First-principles data

PBEsol predicts that In3Ga2Sb5 in R3m (+0.75% biaxial strain in the (0001) plane) has a mean atomic volume of 32.6 A^3/atom.
PBE gives InGaS₃ in C2/m, monoclinic a mean atomic volume of 22.6 A^3/atom.
rev-vdW-DF2 gives MgSn₃O₄ in P4/mmm, tetragonal a crystallographic density Dx of 5.552 g/cm3, a mean nearest-neighbor separation of 2.212 Å, an a-axis lattice constant of 3.333 Å, a cell parameter along the c axis of 11.97 Å and a ⟨dNN⟩ (Mg site, 2-fold coordination) of 1.944 Å.
vdW-DF-cx predicts that alpha-Fe2O3 in R-3c (no spin) has an average DOS within approximately ±0.4 eV of the Fermi level of 1.253 states/eV per atom and an E − EFM (reference started ferromagnetic) of 125.0 meV per Fe atom.
r²SCAN+D4 predicts that InGa₄AlN₆ in R3, rhombohedral has a me* of 0.19 m_e.
SevenNet-l3i5 (machine-learned potential) gives SnSiO4 in F-43m a formation enthalpy of -1.98 eV/atom.
PBEsol predicts that ordered Ge₀.₅Si₀.₅S₂ in I4̄, tetragonal has a computed electronic band gap of 2.28 eV.
PBE predicts that SbO₂Br in P4/mmm, tetragonal (remark: doubtful) has an average DOS within approximately ±0.2 eV of the Fermi level of 0.386 states/eV per atom.